compound  space group  system  theory  remark  defect formation energy [eV]
Ca3SbBr3  Pm-3m  neutral Ca vacancy, 28-atom cell, from the pure elements  PBEsol+D3(BJ)-ATM  doubtful: it includes the strain energy of another functional's geometry  4.97
TiAu2Zn2  Cmcm  neutral Zn vacancy (14-fold site), 30-atom cell, from the pure elements  DFT (r2SCAN)  -  0.53
Pt₂PdGe  Fmmm, no. 69  neutral vacancy on the Pd sublattice, 32-atom cell, from the pure elements  PET-MAD-S 1.6 (machine-learned potential)  -  0.88
MgWPd₆  P4/mmm, no. 123  neutral vacancy on the Mg sublattice, 32-atom cell, from the pure elements  PET-OMAD-S (machine-learned potential)  -  3.09
In2GaPAs2  P1  neutral Ga-on-In antisite (site 2 of 3), 36-atom cell, from the pure elements  r²SCAN+D3(BJ)+SOC  doubtful: it includes the strain energy of another functional's geometry  0.02
NbW₂ReSe₈  Imm2, no. 44  neutral Re antisite on the W site, 24-atom cell, from the pure elements  DFT (LDA)  doubtful: it includes the strain energy of another functional's geometry  1.43
IrAgCu2Al4  P3m1  neutral Al-on-Cu antisite (13-fold site), 32-atom cell, from the pure elements  DFT (LDA)  doubtful: it includes the strain energy of another functional's geometry  0.16
La4In2O  I4/mmm  neutral O vacancy, 35-atom cell, from the pure elements  MACE-MPA-0 (machine-learned potential)  -  6.32